Simulation summary

We ran PET-OMAD-S (machine-learned potential) on tetragonal Al2GeO in I-42d and found that its lowest Γ-point phonon frequency excluding acoustic modes (imaginary reported as negative) is 60.88 cm⁻¹.